First-principles data

TPSS predicts that the (11-20) surface of NaLiBe2As2 in P-3m1 (3.8 Å film) has an ionization potential of 4.12 eV.

optB88-vdW predicts that a neutral H$_{i}$ center in Ba$_{3}$Pd$_{4}$Au$_{4}$ in I-42m (33-atom cell, chemical potentials of the pure elements) (remark: doubtful: it includes the strain energy of another functional's geometry) has a defect formation energy of 0.08 eV.

HSE06 hybrid DFT gives a neutral V$_{Br}$ center (site 3 of 4) in a sheet of Nb$_{3}$Br$_{8}$ (triniobium octabromide) (supercell size: 33 atoms) (remark: doubtful) a work function of 4.70 eV.

AM05 predicts that Ag substituting for Zn in Ru2ZnAl3 in P4/mmm (1 in 4) (remark: doubtful: it includes the strain energy of another functional's geometry) has a substitution energy of 0.16 eV.